Calculated properties

crystal	symmetry	lab value	theory	result
TlSn2Se2Cl	Pmn21	-	HSE06	calculated least direct gap 1.13 eV
Hf3Se2S7	P-1	-	HSE06+D3	calculated least direct gap 1.53 eV; calculated band gap with spin-orbit coupling 1.35 eV; density 6.31 g/cm³; energy above competing phases 3 meV/atom
LiAsTe2	Cc	-	HSE06	calculated least direct gap 0.86 eV
Na2PtH4	I4/mmm	-	r2SCAN	calculated least direct gap 2.53 eV
Pt2HfO6	P-31m	-	HSE06	calculated least direct gap 3.41 eV
K3NaBaSb2	R3m	-	HSE06	calculated least direct gap 1.43 eV
CrO(OH)	R3m	CrO(OH) (bracewellite, Pnma): density 4.47 g/cm³ (single crystal)	HSE06+D3	calculated least direct gap 4.93 eV; density 4.17 g/cm³
CsWO3(OH)	P21	-	HSE06	calculated least direct gap 5.01 eV